Calculated properties

Rh4RuHf5, (110)-oriented film, thickness ≈ 9 Å, Co substituted for the outermost Rh | HSE06 hybrid DFT | work function: 4.03 eV
RhSbSe4, arsenic-on-selenium substitution (As_{Se}) (next to 1 Rh and 2 Sb) in a sheet, 1 in every 24 substituted | DFT (PBEsol) | work function: 5.53 eV
La5CS4, (110)-oriented film, ~13 Å thick ({210} of the parent cubic lattice), outermost La replaced by Y | DFT (PBEsol) | work function: 2.76 eV
MoCr4 (I4/m), (100) surface, 12.9 Å film | r2SCAN meta-GGA | work function: 4.37 eV